Computed values

| Compound | Symmetry | Functional | Result |
|---|---|---|---|
| La-Rh-Sn compound LaRh3Sn2 | P6mm, hexagonal | r2SCAN | electric field gradient Vzz at Sn -17.9 ×10²¹ V/m²; asymmetry parameter η of the Sn EFG tensor 0.00 |
| potassium sodium thorium chloride (KNaThCl6) | P-31c, trigonal | r2SCAN with spin–orbit coupling | valence-band spin-splitting energy 0.00 meV; VB spin-splitting coefficient α 0.00 eV Å; spin-splitting energy ΔE (CB) 0.00 meV; CB spin-splitting coefficient α 0.00 eV Å |